Q: What does r2SCAN meta-GGA give for the lanthanum copper germanide La₂CuGe₆ (space group Amm2, orthorhombic)?
A: The root mean square Fermi velocity is 6.24 10⁵ m/s and the intermediate-to-minimum plasma frequency ratio is 1.7.

Task: estimate the r2SCAN meta-GGA result for GeNbS4 (space group P-3m1).
Answer: density 3.97 g/cc, formation energy ΔEcp relative to the most competing phases 94 meV/atom, cohesive energy 4.40 eV/atom and electronic DOS g(EF) 0.38 per eV per atom